Simulation summary

When the initial complex formed between WOF4 and PH3 in the gas phase before protolytic cleavage to WO(PH2)F3 and HF (singlet state) is calculated with ωB97X-D3(BJ), the r_W–F (bond cleaved in the reaction) is 1.86 Å, the Mayer bond order of the reaction's scissile W–F bond is 0.99, the r_H–P (bond cleaved in the reaction) is 1.41 Å, the Mayer bond order of the reaction's scissile H–P bond is 0.97, the W-P bond distance (bond that forms during the reaction) is 2.85 Å and the Mayer bond order of the new W–P bond made by the reaction is 0.31. We ran ωB97X-D3(BJ) on the transition state of the gas-phase ligand exchange WOF4 + Al(C2H5)3 → WO(C2H5)F3 + Al(C2H5)2F (singlet path, step 1 of 2) and found that its r_W–F (bond cleaved in the reaction) is 1.93 Å, its Mayer bond order of the reaction's scissile W–F bond is 0.70, its r_Al–C (bond cleaved in the reaction) is 1.99 Å, its Mayer bond order of the reaction's scissile Al–C bond is 0.95, its W-C bond distance (bond that forms during the reaction) is 3.35 Å and its Mayer bond order of the new W–C bond made by the reaction is 0.08. When the ligand redistribution WH2(O)F2(g) + BH3(g) → WH3(O)F(g) + BH2F(g) is calculated with ωB97X-D3(BJ), the W–F bond distance (reacting bond, first reactant) is 1.87 Å, the MBO(W–F) for the reacting bond in the first reactant is 0.96, the net charge on the W atom in reactant 1 by Hirshfeld partitioning is 0.80 e, the reacting B-H bond distance in reactant 2 is 1.20 Å, the second-reactant Mayer bond order for the B–H bond that undergoes reaction is 0.98 and the Hirshfeld charge of the boron atom in the second reactant is 0.18 e.